Simulation summary

PBEsol gives the CaSn₂Bi₂ (101̄1) surface [R3̄m] (t_film = 11.6 Å) a work function Φ of 4.3 eV.
r2SCAN gives the neutral As self-interstitial in In₂GaAs₃ [P2₁] (24-atom supercell, elemental reference states) an energy of formation of 2.5 eV.
HSE06@PBE gives the (110) face of bromargyrite (AgBr) (t_film = 14.0 Å) a calculated E_g of 2.0 eV. As measured, bulk AgBr (Fm-3m) has a band gap of 2.8 eV (probably from optical gap).
HSE06 predicts that a Ga-for-Ti substitution (site 1 of 2) in TiGeO₄ [Pmmm] (on 1 of 8 sublattice sites) (remark: doubtful: it includes the strain energy of another functional's geometry) has a substitution energy of 6.7 eV.
PBEsol gives a neutral vacant Cl site (site 1 of 3) in BaGdCl₅ [C2/c] (supercell size: 28 atoms) a total spin magnetic moment of the cell of 27 μ_B and a largest on-site spin moment of 6.723 μ_B.
BLYP gives the BaPdSbO₆ (112̄0) surface [P312] (t_film = 5.3 Å) a DOS near E_F (about ±0.2 eV) of 0.653 states/eV per atom.
PBEsol predicts that Y₃As₂Bi [P3̄m1] has a volume of 26 A^3/atom.
SevenNet-l3i5 (machine-learned potential) gives an Au-for-Rh substitution (next to 7 Mg, 6 Rh and 1 V) in Mg₃VRh₄ [R3̄m] (on 1 of 16 sublattice sites) a substitution energy of 0.1 eV.